DFT results

## Zr$_{2}$ZnIn (space group I4/mmm, tetragonal)
r2SCAN meta-GGA results
volume per atom: 20.2 Å^3/atom

## In4HgSeTe2 (space group P2/m), at 2 GPa
HSEsol results
calculated energy gap: 0.00 eV

## body-centered cubic elemental barium, +1.5% biaxial strain in the (001) plane
GGA-PBEsol results
calculated energy gap: 0.00 eV
expt.: unstrained Ba (bcc, Im-3m): band gap = 0 eV (a metal, no gap)

## Cd$_{2}$ThS$_{4}$ (space group Cmmm, orthorhombic)
SevenNet-l3i5 (machine-learned potential) results
enthalpy of formation: -1.07 eV atom⁻¹